Computed values

[PBEsol ΔSCF on r2SCAN+rVV10 geometries] aminated monoclinic HfO2(001), with 3.8 bridging NH2 and 3.8 bridging OH per nm², surface Hf atom (bonded to 6 O; 1.7 Å below the adsorbate-free surface's top heavy atom) beside intact adsorbed O3, coverage 0.95 per nm² (remark: its lab check passed, but had no case like this; the surface is metastable, as it has a lower form; its calibration, in a metal, may not carry over; at best metastable, as a reacted form is lower; a bond of the surface opens; less sure for a transition metal in a compound): Hf 4f7/2 binding energy (referenced to the vacuum level of the adsorbate-free surface, calibrated to one measured line) = 20.42 eV